At the r2SCAN meta-GGA level, substitutional Si on the Al site (Si_Al) in GaAlB2As4 in Amm2 (substituted fraction x = 1/4) shows a unit-cell edge length a of 3.690 angstrom, a cell parameter along the b axis of 7.318 angstrom, a c-axis lattice parameter of 10.64 angstrom, an average distance from the dopant site to its 4 nearest neighbors of 2.353 angstrom and a lattice volume change on a per-atom basis of -0.468 %.
At the HSE06+BSE level, Hf2SiGeO8 in I-4m2 shows an index of refraction n at a wavelength of 589 nm accounting for electron-hole attraction of 2.010.